{"formula": "ordered Al0.5Ga0.5N", "sg": "R-3m", "xc": "PET-OMat-S (machine-learned potential)", "minimum optical phonon frequency ω_min at the Γ point (imaginary modes negative) [cm^-1]": 182.4, "average κL at 300 K [W m⁻¹ K⁻¹]": 13.39, "lattice thermal conductivity κ⊥ (normal to c) at 300 K [W m⁻¹ K⁻¹]": 13.69, "κL along the c axis at 300 K [W m⁻¹ K⁻¹]": 12.80, "average lattice thermal conductivity of the isotopically pure crystal at 300 K [W m⁻¹ K⁻¹]": 13.46}
{"formula": "AlCdNiZr", "sg": "P-6m2", "xc": "DFT-PBEsol", "minimum optical phonon frequency ω_min at the Γ point (imaginary modes negative) [cm^-1]": 102.7}
{"formula": "GaSeF", "sg": "R3m", "case": "at 6 GPa", "xc": "r2SCAN+D3(BJ)", "minimum optical phonon frequency ω_min at the Γ point (imaginary modes negative) [cm^-1]": 125.8}
{"formula": "Mo2VTiO6", "sg": "R3", "case": "+3.6% biaxial strain in the (0001) plane, other dimensions held", "xc": "DFT-r2SCAN", "remark": "doubtful: the cells may be in different spin or electronic states, so their differences needn't come from the stated change", "minimum optical phonon frequency ω_min at the Γ point (imaginary modes negative) [cm^-1]": 151.8}
{"formula": "Al4PAs3", "sg": "Pmm2", "case": "-4.5% uniaxial strain along [001]", "xc": "DFT-r2SCAN", "minimum optical phonon frequency ω_min at the Γ point (imaginary modes negative) [cm^-1]": 97.11, "average κL at 300 K [W m⁻¹ K⁻¹]": 57.75, "average lattice thermal conductivity of the isotopically pure crystal at 300 K [W m⁻¹ K⁻¹]": 57.75}
{"formula": "Mg2CdHgZnS5", "sg": "Cm", "xc": "DFT-PBEsol", "minimum optical phonon frequency ω_min at the Γ point (imaginary modes negative) [cm^-1]": 32.65, "average high-frequency dielectric constant": 5.782, "orientationally averaged refractive index in the long-wavelength limit": 2.405}
{"formula": "Co2NiSiGe", "sg": "P-6m2", "xc": "PET-OMat-S (machine-learned potential)", "minimum optical phonon frequency ω_min at the Γ point (imaginary modes negative) [cm^-1]": 92.70}
{"formula": "MoC (molybdenum monocarbide)", "sg": "Cmcm", "case": "on the lattice of MoB", "xc": "DFT-HSE06", "minimum optical phonon frequency ω_min at the Γ point (imaginary modes negative) [cm^-1]": 127.8}
{"formula": "ZnRh2Hf", "sg": "P4/mmm", "xc": "PET-MAD-S 1.6 (machine-learned potential)", "minimum optical phonon frequency ω_min at the Γ point (imaginary modes negative) [cm^-1]": 125.8}
{"formula": "CrBa2SbO6", "sg": "Fm-3m", "case": "+1.5% biaxial strain in the (111) plane, other dimensions held", "xc": "DFT-HSE06", "minimum optical phonon frequency ω_min at the Γ point (imaginary modes negative) [cm^-1]": 121.2}
{"formula": "Ga3InAs3N", "sg": "Pm", "case": "+3.6% uniaxial strain along [001]", "xc": "DFT-PBEsol", "minimum optical phonon frequency ω_min at the Γ point (imaginary modes negative) [cm^-1]": 52.27}
{"formula": "Sn3CdO4", "sg": "Amm2", "case": "+2% biaxial strain in the (001) plane, other dimensions held", "xc": "rVV10", "minimum optical phonon frequency ω_min at the Γ point (imaginary modes negative) [cm^-1]": 63.27}
{"formula": "AlCo3Ti2", "sg": "R-3m", "xc": "DFT-PBEsol", "minimum optical phonon frequency ω_min at the Γ point (imaginary modes negative) [cm^-1]": 46.61}
{"formula": "Rh2Ta", "sg": "Cmmm", "case": "-0.8% biaxial strain in the (001) plane", "xc": "DFT-r2SCAN", "minimum optical phonon frequency ω_min at the Γ point (imaginary modes negative) [cm^-1]": 87.13}
{"formula": "PtHfZr", "sg": "P4/nmm", "xc": "DFT-PBEsol", "minimum optical phonon frequency ω_min at the Γ point (imaginary modes negative) [cm^-1]": 72.50}
{"formula": "In2ZnHf", "sg": "P4/mmm", "xc": "DFT-HSE06", "minimum optical phonon frequency ω_min at the Γ point (imaginary modes negative) [cm^-1]": 106.2}
{"formula": "RhAuS2", "sg": "R-3m", "xc": "SevenNet-l3i5 (machine-learned potential)", "minimum optical phonon frequency ω_min at the Γ point (imaginary modes negative) [cm^-1]": 66.16}
{"formula": "La4C3", "sg": "I-43d", "xc": "DFT-PBEsol", "minimum optical phonon frequency ω_min at the Γ point (imaginary modes negative) [cm^-1]": -114.0}
{"formula": "AlGa3SbP3", "sg": "Pm", "case": "on the lattice of Ga3AlSbAs3", "xc": "DFT-PBEsol", "minimum optical phonon frequency ω_min at the Γ point (imaginary modes negative) [cm^-1]": 50.66}
{"formula": "Cu3BaO4", "sg": "Cmmm", "case": "+1% biaxial strain in the (010) plane", "xc": "DFT-PBEsol", "minimum optical phonon frequency ω_min at the Γ point (imaginary modes negative) [cm^-1]": 99.67}
{"formula": "SrAsH", "sg": "P21/m", "case": "+0.8% biaxial strain in the (010) plane", "xc": "PET-OMAD-S (machine-learned potential)", "minimum optical phonon frequency ω_min at the Γ point (imaginary modes negative) [cm^-1]": 56.51}
{"formula": "NaBr (sodium bromide)", "sg": "P42/mnm", "xc": "DFT-PBEsol", "minimum optical phonon frequency ω_min at the Γ point (imaginary modes negative) [cm^-1]": 14.47, "average high-frequency dielectric constant": 2.281, "orientationally averaged refractive index in the long-wavelength limit": 1.510, "optical birefringence (extraordinary minus ordinary)": -0.001, "experiment": "NaBr (NaCl type, Fm-3m): electronic permittivity = 2.62; NaBr (rock-salt, Fm-3m): refractive index = 1.6555 (at 486 nm)"}
{"formula": "B2 iron monosilicide", "case": "-2% biaxial strain in the (110) plane", "xc": "HSE12s", "minimum optical phonon frequency ω_min at the Γ point (imaginary modes negative) [cm^-1]": 299.1}
{"formula": "GaHfCo2", "sg": "P4/mmm", "case": "-1.5% biaxial strain in the (001) plane", "xc": "DFT-HSE06", "minimum optical phonon frequency ω_min at the Γ point (imaginary modes negative) [cm^-1]": 107.3}